Calculated properties

formula	case	functional	remark	result
amorphous SiO2 with 4.1 OH/nm²	band of the O-H stretch of hydrogen-bonded OH bonded to Si (the higher in wavenumber of 2 such; one mode per cell) at the reacting site before the step O-H* + SiMe3(OEt) → O-SiMe2(OEt)* + CH4, 1.5 nm² surface cell	PBEsol	not checked against measurements; one small patch, and a learned potential made the glass; rough, from few k-points	total in-plane IR intensity per cell (both components added) 650 km/mol
amorphous InGaZnO_x (In/Ga/Zn molar ratio 5/1/3)	In atom (bonded to 6 O; 2.52 Å from the defect) at interstitial H (charge -1; as a hydroxyl; nearest metals In at 2.3 Å, Zn at 2.5 Å, In at 2.5 Å, In at 2.7 Å and Zn at 3.0 Å)	r2SCAN	such values missed their lab check, which had only other elements; a learned potential made the glass; metals trap two of the electrons, and in HSE06 such forms are almost never as stable as charge +1; includes a lasting rearrangement of the glass	¹¹⁵In quadrupole coupling C_Q (eQV_zz/h) 194 MHz; electric-field-gradient (EFG) asymmetry η 0.86